First-principles data

With r2SCAN+rVV10, we obtain for a surface Ru atom (bonded to O and 9 Ru, and to Pt of the adsorbate; 1.1 Å below the adsorbate-free surface's top heavy atom; one of 2 alike) beside the adsorbed product of the step Pt(MeCp)Me3 → Pt(MeCp)Me2* + Me* on Ru(0001), with a quarter layer of O in hcp hollows (2×2) (coverage 0.99 per nm²) (remark: the product may have lower forms) a d(Ru–O) of 2.02 Å, a minimum bond distance r_min(Ru–Ru) of 2.54 Å, a largest bond length d(Ru–Ru) of 2.87 Å and a ruthenium–platinum bond distance to the adsorbate of 2.79 Å.